First-principles data

Within CCSD(T)//PBE0-D3(BJ), the gas-phase reaction [Ga(OMe)3]2 → 2 Ga(OMe)3 (remark: not checked against measurements) is found to have an enthalpy change of dissociation at 298 K of 210.4 kJ/mol.
Within ωB97M(2)//PBE0-D3(BJ), the gas-phase reaction [Y(NHtBu)3]2 → 2 Y(NHtBu)3 (remark: not checked against measurements) is found to have an enthalpy change of dissociation at 298 K of 255.4 kJ/mol.